DFT results

| crystal | space group | method | remark | magnetic moment per atom [μB per atom] |
|---|---|---|---|---|
| monoclinic Zn<sub>3</sub>In<sub>8</sub>Sn<sub>3</sub>N<sub>14</sub> | P2<sub>1</sub> | r2SCAN+rVV10 | - | 0.00 |
| monoclinic B<sub>4</sub>O<sub>3</sub>N<sub>2</sub> | P2<sub>1</sub>/m | r2SCAN+rVV10 | - | 0.00 |
| orthorhombic Mn<sub>2</sub>PdAl<sub>2</sub>B<sub>2</sub> | Cmmm | r²SCAN | - | 0.00 |
| Sr2Si5N8 | Cc | r²SCAN | - | 0.00 |
| monoclinic KMgPO<sub>4</sub>·H<sub>2</sub>O | Pc | r²SCAN | - | 0.00 |
| tetragonal Mn<sub>2</sub>Fe<sub>3</sub>Rh<sub>3</sub> | P-4m2 | r²SCAN | - | 2.40 |
| Sr(VO)2(PO4)2 | Fdd2 | r2SCAN+U | the magnetic order is undecided | 0.13 |
| cubic Li<sub>3</sub>MgHf<sub>12</sub>N<sub>16</sub> | Im-3m | r²SCAN | - | 0.00 |
| NaN3 | I4/mcm | r²SCAN | - | 0.00 |
| orthorhombic perovskite NdRuO<sub>3</sub> | - | r²SCAN | 4f moments left out | 0.00 |
| monoclinic PtHfO<sub>4</sub> | P2/c | r²SCAN | - | 0.00 |
| trigonal HfTa<sub>23</sub>C<sub>12</sub> | P3m1 | r²SCAN | - | 0.00 |
| monoclinic NiV<sub>2</sub>Se<sub>6</sub> | C2/m | r²SCAN | - | 0.00 |
| cubic CuCr<sub>5</sub>S<sub>8</sub> | F-43m | r²SCAN | - | 1.07 |
| hexagonal HfTa<sub>3</sub>N<sub>4</sub> | P-6m2 | r²SCAN | the magnetic order is undecided | 0.03 |
| orthorhombic dialuminum tritelluride | Imm2 | r2SCAN+rVV10 | - | 0.00 |
| triclinic K<sub>2</sub>Li<sub>2</sub>Ba<sub>4</sub>Ag<sub>4</sub>Po<sub>3</sub>Te<sub>9</sub> | P1 | r2SCAN+rVV10 | - | 0.00 |
| tetragonal ordered Al<sub>2</sub>Sn<sub>0.5</sub>Ge<sub>0.5</sub>Te | I-42m | r2SCAN+rVV10 | - | 0.00 |
| AgCuHgSiTe4 | I-4 | r²SCAN | - | 0.00 |
| tetragonal Al<sub>4</sub>SiO<sub>8</sub> | P-4m2 | r²SCAN | - | 0.00 |
| orthorhombic Mg<sub>2</sub>SnN | Pbcm | r²SCAN | - | 0.00 |
| monoclinic Ti<sub>2</sub>Sb<sub>2</sub>O<sub>7</sub> | P2<sub>1</sub> | r2SCAN+U | - | 0.00 |
| tetragonal MgAg<sub>2</sub>Sb | I4/mmm | r²SCAN | - | 0.00 |
| monoclinic Rb<sub>3</sub>Ba<sub>2</sub>W<sub>2</sub>O<sub>8</sub>(AsO<sub>4</sub>) | P2<sub>1</sub> | r2SCAN0 | - | 0.00 |
| orthorhombic Rb<sub>2</sub>BaSnTe<sub>4</sub> | P2<sub>1</sub>2<sub>1</sub>2 | r2SCAN+rVV10 | - | 0.00 |
| tetragonal TaGeSb | P4/nmm | GGA-PBEsol | - | 0.00 |
| hexagonal Ti<sub>7</sub>NbN<sub>8</sub> | P6<sub>3</sub>/mmc | r²SCAN | - | 0.00 |
| ZnBe2Te3 | P63mc | r²SCAN | - | 0.00 |
| cubic ScZr<sub>6</sub>NbN<sub>8</sub> | Fm-3m | GGA-PBEsol | - | 0.00 |
| triclinic Ti<sub>2</sub>Po<sub>3</sub>O<sub>10</sub> | P-1 | HSE | - | 0.00 |
| trigonal Fe<sub>5</sub>Ge<sub>2</sub>Te<sub>2</sub> | P-3m1 | r²SCAN | the magnetic order is undecided | 1.27 |
| cubic perovskite strontium manganese trioxide | - | r2SCAN+U | - | 0.00 |